Computed values

| crystal | space group | theory | spin splitting of the valence band [meV] | valence-band spin-splitting coefficient α [eV Å] | CB spin splitting [meV] | k-linear conduction-band spin-splitting coefficient [eV Å] |
|---|---|---|---|---|---|---|
| K2ZrSi3O9 | P63/m | r2SCAN with spin–orbit coupling | 0.00 | 0.00 | 0.00 | 0.00 |